At the HSE06 on r²SCAN geometries level, an O atom (bonded to 2 In and 1 Zn; 3.45 Å from the defect) at an O vacancy (charge 0; the missing O was bonded to 2 In and 2 Zn; nearest metals Zn at 1.8 Å, In at 1.9 Å, Zn at 2.2 Å, In at 2.5 Å and In at 2.9 Å) in amorphous phase of In-Ga-Zn-O with 2:1:2 cation stoichiometry (remark: such values missed their lab check; a learned potential made the glass; it may ionize in a larger cell) shows a quadrupole coupling C_Q of ¹⁷O of 4.09 MHz.
At the RPBE//rev-vdW-DF2 level, Ru(cyclo[C(CH(CH3)2)CHCHC(CH2)CHCH])(tmm) adsorbed on Ru(0001) (tmm: trimethylenemethane) (remark: the same calculation in rev-vdW-DF2 missed its lab check) shows a formation energy (against Ru(s), CH4(g) and H2(g)) of 15.63 eV.
At the r²SCAN level, the point defect v_Ta⁰ in TaN (No. 189) (remark: not checked against measurements) shows a formation energy (against bulk Ta) of 2.78 eV.
At the HSE06 ΔSCF on r²SCAN geometries level, an O atom (of a hydroxyl; neighbours Zn at 2.02 Å (which has 4 O), In at 2.19 Å (6 O); H at 0.993 Å; 0.99 Å from the defect) at interstitial H (charge -1; as a hydroxyl; nearest metals Zn at 2.5 Å, Zn at 2.5 Å, Zn at 2.6 Å, In at 2.6 Å and In at 2.6 Å) in amorphous In-Zn mixed oxide with a molar In-to-Zn ratio of 1:1 (remark: a learned potential made the glass; metals trap two of the electrons, and in HSE06 such forms are almost never as stable as charge +1; without the cell's charged background, about 0.2 eV higher per unit of positive charge) shows a core-level O 1s binding-energy shift (relative to its element's mean in the defect-free film) of 0.43 eV.
At the r²SCAN+rVV10 level, a C atom (in CHF2; bonded to H and 2 F, and to C of the surface) of reacted CF2 (turned into CHF2 (with H from the slab, on C)) on CH₃-terminated amorphous SiO₂ (4.1 Si-CH₃ nm⁻²) (adsorbate coverage of 0.69 per nm²) (remark: one small patch, and a learned potential made the glass; other products may be lower) shows a bond length C-H of 1.09 Å, a shortest bond length C-F of 1.37 Å, a longest bond length C-F of 1.38 Å, a bond length C-C (to the surface) of 1.50 Å and a height above the adsorbate-free surface's top heavy atom of 0.0 Å.
According to PBEsol ΔSCF on r²SCAN+rVV10 geometries, a C atom (in C4H10Ga; bonded to 2 H, C and Ga; C-C 1.53 Å, C-Ga 1.96 Å) of reacted GaEt3 (split into C4H10Ga (on O) and C2H5 (on Ga)) on InGaZnO₄ (amorphous, bare surface) (adsorbate coverage of 0.86 per nm²) (remark: its lab check passed, but had no case like this; one small patch, and a learned potential made the glass; other products may be lower) has a core-level C 1s binding energy (from the vacuum level of the adsorbate-free surface, calibrated to one measured line) of 289.12 eV.
According to HSE06+rVV10 on r²SCAN+rVV10 geometries, isolated Ti atom on substrate-free 1H-MoS₂ single layer with a same-side S vacancy pair on nearest-neighbour sites of the upper face (remark: the same calculation in r2SCAN+rVV10 missed its lab check) has a binding energy (at its deepest site, against the free atom, positive if bound) of 5.35 eV, an energy relative to the free atom (at the transition state for passing through) of -2.10 eV, an energy relative to an adatom on the pristine sheet (at its deepest site) of -3.13 eV and an energy relative to an adatom on the pristine sheet (at the transition state for passing through) of 0.12 eV.
According to r²SCAN, a Ga atom (bonded to 5 O; 3.83 Å from the defect) at interstitial H (charge +1; as a hydroxyl; nearest metals Ga at 2.3 Å, Ga at 2.4 Å, Ga at 2.6 Å, Zn at 2.7 Å and In at 2.7 Å) in amorphous phase of In-Ga-Zn-O with 2:2:1 cation stoichiometry (remark: such values missed their lab check; a learned potential made the glass) has a quadrupole coupling C_Q of ⁷¹Ga of -9.1 MHz and a field-gradient asymmetry η of 0.66.
At the scalar-relativistic MP2 level, a pair of neutral O and Nb atoms in vacuum (lowest-energy state found, classical scattering from the repulsive branch, as a function of c.m. collision energy) (remark: not checked against measurements) shows a momentum-transfer cross section (at 100 eV) of 2.50 Å², a momentum-transfer cross section (at 300 eV) of 1.58 Å² and a momentum-transfer cross section (at 1000 eV) of 0.792 Å².
At the r²SCAN level, O₂ as a molecular interstitial in an amorphous oxide with cation composition In:Zn = 1:2 (relative to gas-phase O₂ with the Fermi level at the bottom of the conduction band, in the configuration beside a void that for defect charge 0 is triplet O₂, one oxygen atom bonded to indium at 2.62 Å and the other to no metal) (remark: a learned potential made the glass; not checked against measurements, and a related check on crystals missed; without dispersion; one site in one model) shows a formation energy (charge 0) of 0.37 eV, a formation energy (charge -1) of -0.10 eV and a formation energy (charge -2) of -0.25 eV.
At the HSE06 on r²SCAN+rVV10 geometries level, Nb(Hf) substitutional point defect at the 180° domain wall with (010) wall plane in FE orthorhombic Pca2_1 HfO₂ (tetragonal order parameter of opposite sign on the two sides, polar layers in registry, local Pbca stacking, charge q = +1, defect at (0, 0, 0) referred to the nonpolar parent cell, 53 Å² of wall per defect, wall moves by O shifting across the cation plane) (remark: not checked against measurements; uncorrected for its images' field, which can attract the wall) shows a barrier for the wall to step through the defect (easier direction) of 0.920 eV, a barrier for the wall to step through the defect (harder direction) of 0.931 eV, a highest overall climb for the wall to pass the defect (easier direction) of 1.081 eV and a highest overall climb for the wall to pass the defect (harder direction) of 1.082 eV.
According to DD-RSH-CAM, the point defect Cl_O in tetragonal TiPbO₃ (No. 99) (lattice site of multiplicity 1 and Wyckoff letter b, bonded to 1 Ti, bond lengths averaging 1.76 Å) (remark: this method missed its lab check on levels) has a zero phonon line (hole capture at charge 0) of 2.33 eV, a relaxation energy (hole capture at charge 0) of 0.99 eV, a mean phonon energy (hole capture at charge 0) of 84 meV, a lower bound on the Huang Rhys factor (hole capture at charge 0) of 11.8, a classical barrier to nonradiative capture (hole capture at charge 0) of 0.45 eV and an emission peak if radiative (hole capture at charge 0) of 1.34 eV.
At the binary-encounter-Bethe (BEB) theory on Hartree-Fock orbitals with an ωB97M-V threshold level, gaseous Rh(SiH3)(CO) (name: carbonyl(silyl)rhodium) (remark: not checked against measurements; Hartree-Fock's electronic state may differ from DFT's) shows a total electron-impact ionization cross section at 10 eV of 0.324 Å², a total electron-impact ionization cross section at 12 eV of 0.982 Å², a total electron-impact ionization cross section at 15 eV of 2.60 Å², a total electron-impact ionization cross section at 20 eV of 5.26 Å², a total electron-impact ionization cross section at 30 eV of 9.19 Å² and a total electron-impact ionization cross section at 50 eV of 12.2 Å².
At the DD-RSH-CAM level, Gd on Ti's site in anatase TiO2 (I41/amd) (remark: this charge state isn't settled) shows a distance from the Gd atom to its nearest neighbour, O (charge +3) of 2.07 Å, a displacement of the Gd atom from the lattice site (charge +3) of 0.62 Å, a distance from the Gd atom to its nearest neighbour, O (charge +2) of 2.12 Å, a displacement of the Gd atom from the lattice site (charge +2) of 0.13 Å, a distance from the Gd atom to its nearest neighbour, O (charge +1) of 2.14 Å and a displacement of the Gd atom from the lattice site (charge +1) of 0.13 Å.
At the r²SCAN level, an O atom (neighbours Ga at 1.83 Å (which has 4 O), In at 2.09 Å (5 O), In at 2.15 Å (5 O); 3.02 Å from the defect) at an O vacancy (charge 0; the missing O was bonded to 3 In and 1 Ga; nearest metals Ga at 1.5 Å, In at 1.8 Å, In at 2.4 Å, In at 3.3 Å and Ga at 3.3 Å) in amorphous In-Ga mixed oxide with a molar In-to-Ga ratio of 3:1 (remark: not checked against measurements; a learned potential made the glass; with the core hole its sign may differ) shows an initial-state O 1s binding-energy shift (relative to its element's mean in the defect-free film) of -0.16 eV and an initial-state O 1s binding-energy shift (relative to the same atom without the defect) of -0.68 eV.
At the r²SCAN level, CoSi2 (Fm-3m) (fluorite-type structure, in tension along [111], other stresses relaxed) (remark: the structure may change to another form before the highest stress; past the first instability in r2SCAN) shows a strain energy (at 25% tensile strain) of 336.5 meV/atom, a strain energy (at 27.5% tensile strain) of 398.3 meV/atom, a strain energy (at 30% tensile strain) of 462.3 meV/atom, a strain energy (at 32.5% tensile strain) of 527.6 meV/atom, a strain energy (at 35% tensile strain) of 592.6 meV/atom and a strain energy (at 37.5% tensile strain) of 654.7 meV/atom.
At the r²SCAN level, Pca2₁ Hf₀.₅Zr₀.₅O₂ with 6.25% Ga on cation sites, compensated by vacancies on 1.56% of O sites ((001) film, εxx = εyy = +1%, single SQS cell (Hf₁₅Zr₁₅Ga₂O₆₃)) (remark: not checked against measurements) shows a lattice constant a of 5.316 Å, a lattice constant b of 5.089 Å and a lattice constant c of 5.046 Å.
At the r²SCAN-D4//ωB97X-D3(BJ) level, the gas-phase dissociative electron attachment e⁻ + TaCl2(NMe2) → TaCl2 + NMe2⁻ (remark: not checked against measurements; a ground state's spin is unsure) shows a thermochemical threshold energy at 0 K of 3.51 eV.
At the G0W0@r²SCAN + r²SCAN relaxation energies level, Ni on Ta's site in Ta3N5 (Cmcm) (on the 8f site with 6 N neighbours at a mean 2.09 Å) (remark: less sure for a partly filled d or f shell; not converged with the cell's size; not checked against measurements) shows a transition level above valence band (-1/-2) of 1.13 eV.
According to HSE06 + Boltzmann transport with a constant mean free path, Heusler Pd₂LiGe (geometry optimized at the r²SCAN level) (remark: not checked against measurements; the lattice has imaginary phonons at 295 K in one or more functionals) has a transverse orbital magnetoresistance Δρ/ρ (averaged over three axes, with field times mean free path at 100 T nm) of 0.51 %, a transverse orbital magnetoresistance Δρ/ρ (averaged over three axes, with field times mean free path at 1000 T nm) of 18 %, a longitudinal orbital magnetoresistance Δρ/ρ (averaged over three axes, with field times mean free path at 100 T nm) of 0.10 % and a longitudinal orbital magnetoresistance Δρ/ρ (averaged over three axes, with field times mean free path at 1000 T nm) of 3.8 %.
At the ωB97M-V/SMD//B3LYP-D4 level, H₃O⁺-assisted hydrolytic Si–C bond rupture in aqueous medium (Si(CH₂SiH₃)₂(OH)-CH₂SiH₃ cluster for SiC or SiCO) (with 3 extra water molecules treated explicitly, 1 mol L⁻¹ etchant, via a dissociative pathway) (remark: this method missed its lab check; the change with temperature is unreliable; probably too high, as the hydronium must stay beside the bond) shows a Gibbs energy barrier at 80 °C (largest rise from the reactants or any minimum reached first) of 167.4 kJ/mol, a log10 of the Eyring rate per bond in s⁻¹ (80 °C, 1 mol/L of etchant) of -11.9, a Gibbs energy barrier at 160 °C (largest rise from the reactants or any minimum reached first) of 183.2 kJ/mol and a log10 of the Eyring rate per bond in s⁻¹ (160 °C, 1 mol/L of etchant) of -9.1.
At the r²SCAN level, (Al, Nb) co-doped monoclinic HfO₂ (P21/c) with 6.25% Al and 6.25% Nb on the cation sites (film constrained in plane to the (001) net of the polar phase, biaxially strained by +2%, own lowest-energy orientation, alloy modeled by one Hf₂₈Al₂Nb₂O₆₄ SQS) (remark: not checked against measurements) shows a mean static permittivity (at fixed strain) of 18.9, a static permittivity normal to the film (at fixed strain, with its long axis in the film's plane and its twofold axis in the film's plane) of 21.3, a mean optical permittivity of 4.59, a lowest principal static permittivity (at fixed strain) of 15.8, a middle principal static permittivity (at fixed strain) of 19.4 and a highest principal static permittivity (at fixed strain) of 21.4.
At the harmonic transition-state theory on RPBE//rev-vdW-DF2 level, CH₃C(O)CHCCHCH* dissociation to CH₃C(O)CHCCHC* + H* at the (111) surface of iridium shows a log10 of the forward rate constant in s⁻¹ (200 °C) of 8.2, a log10 of the forward rate constant in s⁻¹ (300 °C) of 9.1, a log10 of the forward rate constant in s⁻¹ (400 °C) of 9.7 and a log10 of the backward rate constant in s⁻¹ (300 °C, per site at unit coverages) of 8.8.
According to r²SCAN, an Ir atom dissolved interstitially in amorphous Ru₄₆W₂₈N₂₆ (largest-void insertion with ionic relaxation, mean of the per-site values) (remark: a learned potential made the glass) has a Bader charge of Ir (at rest) of -0.20 e, a Bader volume of Ir (at rest) of 16.8 Å³, a magnetic moment of Ir (at rest) of 0.0 μB and a distance from Ir to its nearest atom (at rest) of 2.10 Å.